Simulation summary

Task: estimate the GGA-PBEsol result for Ce-substituted Pbca HfO2 (antipolar orthorhombic), Ce/(all cations) = 12.5% (film constrained in plane to the (001) net of the polar phase, biaxially strained by 0%, own lowest-energy orientation, alloy modeled by one Hf28Ce4O64 SQS) (remark: not checked against measurements).
Answer: shortest axis of the pseudocubic unit cell 5.071 Å, pseudocubic lattice parameter b_pc, with a_pc ≤ b_pc ≤ c_pc 5.090 Å and longest pseudocubic lattice parameter 5.266 Å

Task: estimate the DD-PBE0 result for F occupying the oxygen site in amorphous 1:1:2 In-Ga-Zn oxide (on a host O site, original nearest neighbours Ga (1.86 Å), Ga (1.88 Å) and Zn (1.99 Å)) (remark: a learned potential made the glass; not checked against measurements; one site in one model).
Answer: Fermi level, counted upwards from the conduction band minimum, at which the ion takes two electrons and parts into a neutral O vacancy and a distant ion (charge +1) 0.20 eV

Q: What does r²SCAN give for Zr-site Si complexed with the O vacancy (SiZr–VO) in monoclinic ZrO2 (charge state 0, at the O site coordinated by 3 Zr at 2.05–2.16 Å) (remark: such values missed their lab check)?
A: The O 1s BE shift vs. defect-free bulk in the initial-state approximation (single atom 3.0 Å from the defect centre, higher-valued of 2 environments at this distance) is 0.17 eV, the initial-state O 1s core-level binding energy shift relative to the pristine crystal for an atom 3.1 Å from the defect center is 0.48 eV, the initial-state O 1s core-level binding energy shift relative to the pristine crystal for an atom 3.2 Å from the defect center is 0.14 eV, the initial-state O 1s core-level binding energy shift relative to the pristine crystal for an atom 3.4 Å from the defect center is 0.13 eV, the initial-state O 1s core-level binding energy shift relative to the pristine crystal for an atom 3.5 Å from the defect center is -0.60 eV and the initial-state O 1s core-level binding energy shift relative to the pristine crystal for an atom 4.0 Å from the defect center is 0.03 eV.

Task: estimate the HISS result for interstitial oxygen near the interface between amorphous HfO2 and the underlying amorphous In3GaZn2O8 (0.8 Å into the amorphous HfO2 from interface 2, bonded to 3 Hf + 1 Zn at charge 0, bonded to 3 Hf + 1 Zn at charge -2, Fermi level at the VBM of amorphous In3GaZn2O8, against O2 molecules) (remark: one site in one model; not checked against measurements).
Answer: E^f (q = 0) 0.81 eV, E^f (q = -1) 3.66 eV and E^f (q = -2) 5.66 eV

Q: What does r²SCAN give for an In atom (bonded to 5 O; 3.93 Å from the defect) at an O vacancy (charge +2; the missing O was bonded to 3 Ga; nearest metals Ga at 2.4 Å, Ga at 2.7 Å, Ga at 2.9 Å, Ga at 3.3 Å and Ga at 3.5 Å) in a-In–Ga–Zn–O with cation ratio In:Ga:Zn = 1:4:1 (remark: such values missed their lab check, which had only other elements; a learned potential made the glass)?
A: The ¹¹⁵In C_Q is 114 MHz and the η (EFG) is 0.80.

Task: estimate the LDA on r2SCAN+rVV10 geometries result for polar o-phase (Pca21) HfO2(001) with IrAl(110) top and bottom contacts shorted together (8 cation layers, mismatch taken up by straining the CsCl-type IrAl, abrupt interfaces, no domain walls, P = 0 taken at cubic fluorite) (remark: not checked against measurements; sensitive to the k-mesh).
Answer: normal component of the electric field within the film (negative if directed against the polarisation) 1.5 MV/cm

Task: estimate the ωB97M-V//ωB97X-D3(BJ) result for the gas-phase dissociative electron attachment e⁻ + Hf(OMe)4(NMe3) → Hf(OMe)4⁻ + NMe3 (remark: not checked against measurements).
Answer: 0 K thermochemical limit for the reaction 1.58 eV

Q: What does transition-state theory on ωB97M-V//r2SCAN+rVV10 give for the reaction H2(g) + Cl* → H* + HCl(g) (exchange with a surface group; the molecule's H atom bonds to the surface group's Cl atom, and the rest of the molecule stays on the surface) at a surface In atom on otherwise bare InP(001)(2×4) mixed-dimer surface (neighbouring P capped by H, 2.77 nm² simulation cell) (remark: not checked against measurements)?
A: The lg(r/s⁻¹) per free surface site, gas → TS, 1 Torr, 400 °C is -7.2, the lg(r/s⁻¹) per free surface site, gas → TS, 1 Torr, 550 °C is -5.1 and the lg(r/s⁻¹) per free surface site, gas → TS, 1 Torr, 700 °C is -3.7.

Q: What does harmonic transition-state theory on rev-vdW-DF2 give for the SiH3CH3* → CH3* + SiH3* step on a mixed Co/Si-terminated CoSi(100) slab carrying 1.3 co-adsorbed iPr-amd per nm² (1.56 nm² cell, iPr-amd: N,N'-diisopropylacetamidinate) (remark: this method missed its lab check on clean surfaces' barriers; the barrier may be too high, as the path starts above the reactants' lowest state)?
A: The log10 of the backward rate constant in site⁻¹ s⁻¹ at 300 °C and unit coverages is 2.2 and the log10(s_r) at 300 °C, with s_r the reactive sticking coefficient without blocking by the layer is -3.6.

Q: What does r²SCAN give for interstitial zirconium atom at a 30° Shockley partial dislocation in Si [Fd-3m] (Burgers vector 1/6⟨112⟩, line along ⟨110⟩, glide plane (111), core structure: glide set, with its core atoms paired along the line, one defect per 15.4 Å of line) (remark: this method missed its lab check)?
A: The defect–dislocation binding energy for q = +1, positive for attraction is 0.79 eV and the defect–dislocation binding energy for q = 0, positive for attraction is 0.99 eV.

Task: estimate the rev-vdW-DF2 result for the band of the symmetric C-H stretch of CH3 bonded to C (mixed with the symmetric C-H stretch of CH2 bonded to C and N; 2 modes per cell) at the reacting site after the step O-H* + SiMe3(NEt2) → O-SiMe2(NEt2)* + CH4 on low-cristobalite SiO2(101) (single-silanol coverage: 4.9 nm⁻²) (simulation cell of 1.6 nm²) (remark: not checked against measurements; the product may have lower forms).
Answer: out-of-plane IR intensity per cell 12 km/mol

Task: estimate the transition-state theory on HSE06-D3(BJ)//r2SCAN+rVV10 with a ωB97M-V cluster correction result for the etch step H(g) → H (on the site's neighbour Ge), with the surface's Ge-Ge parted (the first reaction of H• near the Ge-Ge back bond of (*Ge)2(*GeBr)GeBr) on (100) germanium with a 2×1 dimer reconstruction and every dimer atom singly Br-terminated (in-plane cell area of 1.28 nm²) (remark: r2SCAN+rVV10 missed its lab check on barriers; a lower path may exist; another bond may react more easily; semilocal DFT tends to lower or remove radicals' barriers; the saddle may be that of another motion).
Answer: common logarithm of the rate in s⁻¹ per empty site for crossing the barrier from the gas at 1 Torr and 25 °C 4.2, common logarithm of the rate in s⁻¹ per empty site for crossing the barrier from the gas at 1 Torr and 250 °C 4.7 and common logarithm of the rate in s⁻¹ per empty site for crossing the barrier from the gas at 1 Torr and 600 °C 5.0

Task: estimate the B3LYP-D4/C-PCM with no outer waters result for the uncharged aqueous species [AgBr(H2O)2] (distorted T-shaped, singlet).
Answer: bond length d(Ag-Br) 2.515 Å, length of the shortest Ag–OH₂ bond 2.293 Å and Ag–H2O bond length (max) 2.580 Å

Task: estimate the GGA-PBEsol result for Ti_6 cluster adsorbed on Ag(111) (lowest-energy isomer identified, without surface reaction) (remark: the same calculation in r2SCAN+rVV10 missed its lab check; rests on an intact structure that is metastable against reacting with the surface).
Answer: energy per atom to break the cluster up completely into isolated adatoms on the surface 1.38 eV, detachment energy of one atom to an isolated adatom 1.90 eV, energy per metal atom referenced to the bulk phase of the metal 1.36 eV, binding energy per atom relative to free atoms (positive = bound) 4.46 eV, reaction energy for dissociation into adsorbed fragments of 4 and 2 atoms 2.00 eV and reaction energy for dissociation into adsorbed fragments of 3 and 3 atoms 1.83 eV

Q: What does r²SCAN give for an O atom (neighbours In at 2.10 Å (which has 5 O), In at 2.14 Å (5 O), In at 2.19 Å (5 O), In at 2.21 Å (6 O); 3.18 Å from the defect) at an O vacancy holding one H (charge +1; as H on metal; the missing O was bonded to 2 In and 2 Zn; nearest metals Zn at 1.8 Å, Zn at 2.0 Å, In at 2.1 Å, In at 3.0 Å and In at 3.7 Å) in In-Zn-O in the amorphous phase (In:Zn at. ratio 2:1) (remark: such values missed their lab check; a learned potential made the glass; includes a lasting rearrangement of the glass)?
A: The ¹⁷O C_Q is 3.14 MHz and the η (EFG) is 0.52.

Task: estimate the harmonic transition-state theory on RPBE//rev-vdW-DF2 result for breakdown of SiCl3OCH(CH3)2 already adsorbed on Si/Ti-terminated Ti5Si3(0001) into CH3CH(CH3)O* and SiCl3* (remark: the program warned about an electronic state; only an estimate, as no saddle converged).
Answer: log10 of the rate constant of the forward reaction in s⁻¹ at 200 °C 4.1, log10 of the rate constant of the forward reaction in s⁻¹ at 300 °C 5.7, log10 of the rate constant of the forward reaction in s⁻¹ at 400 °C 6.8, log10 of the backward rate constant in site⁻¹ s⁻¹ at 300 °C and unit coverages -8.7 and log10 γ at 300 °C, γ = reaction probability per gas-surface collision -5.7

Task: estimate the r2SCAN+rVV10 result for the band of the bend of CH bonded to two C and Ir (the 5th highest in wavenumber of 5 such; 3 modes per cell) at the reacting site after the step RuCp2 → Ru(C5H5)* + C5H5* on pristine Ir(111) slab (simulation cell of 1.0 nm²) (remark: not checked against measurements; the product may have lower forms).
Answer: out-of-plane IR intensity per cell 4.1 km/mol

Task: estimate the r²SCAN result for an O atom (neighbours Zn at 1.87 Å (which has 4 O), Zn at 1.90 Å (4 O), Zn at 1.93 Å (4 O); 2.41 Å from the defect) at an O vacancy holding one H (charge +1; as H on metal; the missing O was bonded to 1 Ga and 3 Zn; nearest metals Zn at 1.7 Å, Zn at 2.1 Å, Ga at 2.7 Å, Zn at 2.7 Å and Ga at 3.5 Å) in a-In–Ga–Zn–O with cation ratio In:Ga:Zn = 1:3:6 (remark: such values missed their lab check; a learned potential made the glass).
Answer: ¹⁷O C_Q 2.67 MHz and η (EFG) 0.33

Q: What does RPBE give for Co [P63/mmc] (under a constant hydrostatic tension of 2 GPa, in tension along [0001], other stresses relaxed, stress and strain counted from the hydrostatic state) (remark: past the first instability in PBEsol)?
A: The Cauchy stress at 12.5% tensile strain is 25.3 GPa, the Cauchy stress at 15% tensile strain is 27.5 GPa, the Cauchy stress at 17.5% tensile strain is 29.0 GPa, the Cauchy stress at 20% tensile strain is 29.9 GPa, the Cauchy stress at 22.5% tensile strain is 30.4 GPa and the Cauchy stress at 25% tensile strain is 30.4 GPa.

Task: estimate the r2SCAN+rVV10 result for the band of the rock of CH3 bonded to Si (mixed with the antisymmetric Si-C stretch of CH3 bonded to Si; the 2nd highest in wavenumber of 3 such; 2 modes per cell) at the reacting site after the step O-H* + SiMe3(NMe2) → O-SiMe3* + HNMe2 on hydroxylated bixbyite Y2O3(111), with 3.1 bridging OH per nm² (1.9 nm² cell) (remark: such values missed their lab check in r2SCAN+rVV10; the product may have lower forms).
Answer: min. harmonic freq. in the band 730 cm^-1, ν̃_harm of the band's highest-wavenumber component 756 cm^-1, harmonic infrared absorption frequency for surface-normal polarisation 731 cm^-1 and harmonic frequency ω as probed by a surface-parallel IR field 743 cm^-1

Q: What does HSE give for Zr-site Al complexed with Zr-site Y (AlZr–YZr) in ordered Hf0.5Zr0.5O2 [Pc] (ordered phase of the alloy, minimum-energy defect configuration at each q) (remark: not checked against measurements)?
A: The relaxation volume of the defect with charge 0 is 6.3 Å³, the formation energy sensitivity to equibiaxial tensile strain in the (001) plane for the defect with charge 0, ∂E_form/∂ε is -72 meV/% and the strain coefficient of the formation energy for uniaxial stress along [100], tension positive, charge state q = 0 is -14 meV/%.

Q: What does r2SCAN-D4//ωB97X-D3(BJ) give for the gas-phase ligand exchange Ti(N(CH3)2)3Cp + Al(CH3)3 → Ti(N(CH3)2)2(CH3)Cp + Al(N(CH3)2)(CH3)2 (remark: not checked against measurements)?
A: The ΔH of reaction at 298 K is -0.2 kJ/mol.

Task: estimate the HSE06 on r2SCAN geometries result for an In atom (bonded to 5 O and 1 H; to 5 O without the defect; 2.09 Å from the defect) at interstitial H (charge -1; as H on metal; nearest metals In at 1.8 Å, In at 2.1 Å, Zn at 3.0 Å, In at 3.1 Å and In at 3.4 Å) in a-In–Ga–Zn–O with cation ratio In:Ga:Zn = 4:1:1 (remark: such values missed their lab check, which had only other elements; a learned potential made the glass; usually not the lowest form at this charge).
Answer: ¹¹⁵In C_Q -372 MHz

Task: estimate the B2GP-PLYP-D3(BJ)//ωB97X-D3(BJ) result for gaseous As(SMe)3 (name: tris(methanethiolato)arsine) (remark: not checked against measurements).
Answer: ionisation energy (vertical) 8.34 eV, adiabatic ionization energy (AIE) 8.01 eV, adiabatic electron affinity (EA_a) 0.39 eV and vertical detachment energy (VDE) of the anion 1.55 eV

Task: estimate the r2SCAN on r2SCAN+rVV10 geometries result for a freestanding (-111)-oriented monoclinic ZrO2 (P21/c) thin film with a thickness of 6 cation layers (with 2 H2O taken up on each face, doped with 1 Ti for Zr per 44 Å² cell, dopants in the outermost cation layer) (remark: not checked against measurements).
Answer: E_sol (from rutile TiO2, releasing m-ZrO2) 0.196 eV per Ti

Q: What does HSE06-D3(BJ)//r2SCAN+rVV10 give for the reaction AsH3(g) → AsH2* + H* (dissociative adsorption; AsH2 goes to the In atom and H to the Sb atom) at two bonded surface atoms (bare In and bare Sb) on InSb(110) clean surface (surface supercell of 1.80 nm²) (remark: r2SCAN+rVV10 missed its lab check on barriers)?
A: The surface reaction barrier from the adsorbed reactant, E_act is 1.30 eV, the transition-state energy relative to the separated reactants is 0.57 eV and the barrier for the reverse reaction is 0.88 eV.

Q: What does r²SCAN give for Sn [I4_1/amd] (β-Sn structure, shear on the (110) plane in the [001] direction, all other stress components relaxed) (remark: past the first instability in r2SCAN)?
A: The shortest Sn–Sn bond length at peak stress among bonds present in the unstrained crystal is 3.05 Å and the maximum Sn-Sn distance at maximum stress among pairs that are neighbors at zero strain is 3.19 Å.

Q: What does HSE06 on r2SCAN geometries give for an O atom (bonded to 1 Ga and 2 Zn; to 2 Ga and 2 Zn without the defect; 3.22 Å from the defect) at an O vacancy holding two H (charge +2; as one H on metal and a hydroxyl; the missing O was bonded to 1 Ga and 2 Zn; nearest metals Ga at 1.7 Å, Zn at 2.1 Å, Zn at 2.1 Å, Zn at 2.9 Å and Zn at 3.8 Å) in Ga-Zn-O in the amorphous phase (Ga:Zn at. ratio 1:1) (remark: such values missed their lab check; a learned potential made the glass)?
A: The ¹⁷O C_Q is 4.16 MHz.

Q: What does r2SCAN+rVV10 with HSE06 band edges give for Mn at an interstitial site (Mn_i) in GaSb (dopant-favourable growth limit, μ_Mn − μ_Mn(elemental) = -0.38 eV) (remark: an unsure finite-size correction; a lower state may be missing; not checked against measurements)?
A: The formation energy at the VBM for charge state +2 is 1.13 eV, the formation energy at the VBM for charge state +1 is 1.58 eV and the energy of defect formation with the Fermi level at the gap centre is 2.01 eV.

Q: What does r²SCAN give for ZrSi2 [Cmcm] (C49 structure, axes c < a < b, in tension along [100], other stresses relaxed) (remark: past the first instability in r2SCAN)?
A: The stiffness of the softest long-wavelength acoustic mode at a tensile strain of 10% is 45.9 GPa, the stiffness of the softest long-wavelength acoustic mode at a tensile strain of 12.5% is 46.3 GPa and the stiffness of the softest long-wavelength acoustic mode at a tensile strain of 20% is -11.5 GPa.

Task: estimate the r2SCAN+rVV10 result for tetragonal (P42/nmc) HfO2 co-doped with 3.12 at.% Y and 3.12 at.% P (cation basis) (zero stress, one Hf30YPO64 special quasirandom structure (SQS)) (remark: the tetragonal cell is distorted, and is tetragonal only on average; the cell is held, and may deform if free).
Answer: effective phonon frequency of the polar modes 207 cm^-1

Q: What does r²SCAN give for cleavage along the (10-11) plane of TaN [P-62m] (ε form) (remark: this method missed its lab check; r2SCAN probably overstates the clean faces' magnetism; leaves out plastic flow and lattice trapping)?
A: The Griffith K_Ic for the least tough crack-front direction is 1.67 MPa m^0.5 and the highest mode-I Griffith critical stress intensity K_G among all crack-front directions is 1.71 MPa m^0.5.